DFT results

Compound, Space group, Case, Functional, Remark, Result
InGaZnO4, "P2/m, monoclinic", "In_Ga center, with its cations ordered, in its lowest form at each charge", HSE06, not checked against measurements, relaxation volume (charge 0) 8.9 Å³; slope of the formation energy with tensile biaxial strain in the (001) plane (charge 0) -59 meV/%; slope of the formation energy with tensile strain under uniaxial stress along [100] (charge 0) -11 meV/%
diamond-cubic Ge, Fd-3m, "interstitial H next to interstitial O, in its lowest form at each charge", r2SCAN, -, "relaxation volume (charge +1, Fermi level at the valence band top) 19.8 Å³; relaxation volume (charge +1, Fermi level at the conduction band bottom) 27.3 Å³; slope of the formation energy with tensile biaxial strain in the (001) plane (charge +1, Fermi level at the valence band top, minimum over orientations) -118 meV/%; slope of the formation energy with tensile biaxial strain in the (001) plane (charge +1, Fermi level at the valence band top, maximum over orientations) -111 meV/%; slope of the formation energy with tensile strain under uniaxial stress along [110] (charge +1, Fermi level at the valence band top, minimum over orientations) -98 meV/%; slope of the formation energy with tensile strain under uniaxial stress along [110] (charge +1, Fermi level at the valence band top, maximum over orientations) -11 meV/%"
corundum (Al2O3), -, "Si_i center, in the lowest form on its migration path", HSE06, not checked against measurements, relaxation volume (charge 0) 27.9 Å³
wurtzite AlN, "P6_3mc, hexagonal", "Pd_i center, in the lowest form on its migration path", HSE06, not checked against measurements, relaxation volume (charge 0) 16.9 Å³
diamond cubic Si, Fd-3m, "B on Si's site next to interstitial Ni, in its lowest form at each charge", DD-r²SCAN, -, "relaxation volume (charge -1, Fermi level at the valence band top) -14.8 Å³; relaxation volume (charge -1, Fermi level at the conduction band bottom) -12.0 Å³; slope of the formation energy with tensile biaxial strain in the (001) plane (charge -1, Fermi level at the valence band top) 115 meV/%; slope of the formation energy with tensile strain under uniaxial stress along [110] (charge -1, Fermi level at the valence band top, minimum over orientations) 51 meV/%; slope of the formation energy with tensile strain under uniaxial stress along [110] (charge -1, Fermi level at the valence band top, maximum over orientations) 57 meV/%"
HfZrO4, Pc, "Al on Zr's site next to N on O's site, an ordered alloy, in its lowest form at each charge", DD-r²SCAN, not checked against measurements, "relaxation volume (charge -1, Fermi level at the valence band top) -1.2 Å³; relaxation volume (charge -1, Fermi level at the conduction band bottom) -3.4 Å³"
4H-SiC, P63mc, "Ta on Si's site, in its lowest form at each charge", DD-r²SCAN, not checked against measurements, "relaxation volume (charge 0) 8.5 Å³; slope of the formation energy with tensile biaxial strain in the (001) plane (charge 0) -290 meV/%; slope of the formation energy with tensile strain under uniaxial stress along [100] (charge 0, minimum over orientations) -122 meV/%; slope of the formation energy with tensile strain under uniaxial stress along [100] (charge 0, maximum over orientations) -103 meV/%"
Ni3Si, "Pm-3m, cubic", "F_i center, most stable site, F next to 1 Si and 3 Ni", r2SCAN, "rough, from a coarse k-mesh", relaxation volume 14.0 Å³